Calculated properties

Q: What does r2SCAN on HSE06 geometries give for substitutional strontium on the hafnium site adjacent to substitutional tantalum on the hafnium site (Sr_Hf–Ta_Hf) in monoclinic HfO2 (charge -2, spin 1/2, about C1 symmetry, nucleus: Hf with 7 O at 2.05 to 2.23 Å, 3.4 Å from the atom with the most spin)?
A: The net unpaired spin inside the atomic Voronoi polyhedron is 0.010 electrons.